[hybrid DFT (HSE06)] W2O9B2 (space group R-3c, no. 167): calculated minimum direct band gap = 3.35 eV
[hybrid DFT (HSE06)] Mg2FeRuP4O14 (space group P-1, no. 2): calculated minimum direct band gap = 2.91 eV
[hybrid DFT (HSE06)] AlMgYSiO6 (space group Ibca, no. 73): calculated minimum direct band gap = 6.41 eV, calculated SOC-corrected band gap = 6.34 eV
[hybrid DFT (HSE06)] Al5AsP4 (space group Cmc21, no. 36): calculated minimum direct band gap = 2.87 eV